Computed values

| compound | symmetry | case | method | remark | result |
|---|---|---|---|---|---|
| MgCd3Te4 | #8 | (010) face, 11.5 Å film | r²SCAN | - | electron affinity χ 3.56 eV |
| CuCd2GaSe4 | #31 | - | PBEsol | - | V/N 24.7 Å³ per atom |
| K2NiF4-type Sr2VO4 | - | Na_Sr, 1 in 10 | PBEsol | doubtful | ΔE_sub 2.41 eV |
| WAl4 | #1 | Bi_W (11-fold site), 1 in 6 | r²SCAN | - | ΔE_sub 3.72 eV |
| Na3LiWO5 | #2 | (010) face, 11.4 Å film | HSE06 | - | average nearest-neighbour interatomic distance 1.982 Å; film thickness measured between the outermost atomic centers 10.55 Å; separation of the closest pair of atoms 1.792 Å |
| CoAu8 | #139 | (100) face, 4.3 Å film | PET-OMat-S (machine-learned potential) | not the ground state | surface formation energy 0.96 J/m^2 |
| Sr3Mn2FeO9 | #156 | - | PBEsol+DMFT | - | maximum long-time d-shell magnetic moment in the paramagnetic phase 3.535 μ_B; maximum instantaneous local moment of a d shell 3.717 μ_B |
| GaAl4As2Sb3 | #8 | (010) face, 4.2 Å film | HISS+SOC | - | electron affinity χ 3.61 eV |
| VIr7 | #225 | O_i⁰, 32-atom cell | OFR2 | - | density of electronic states g(E) within roughly 0.4 eV on either side of the Fermi level 0.743 states/eV per atom |
| GeSi12C | R3m | Ga substituting for Ge, 1 in 4 | r²SCAN | - | density of electronic states g(E) within roughly 0.4 eV on either side of the Fermi level 0.076 states/eV per atom |
| SiS2 | - | two-dimensional crystal | r²SCAN | - | electron affinity χ 4.99 eV |
| YAl | - | film, in (001) orientation,, about 11 Å thick | HSE06 | - | work function 3.45 eV |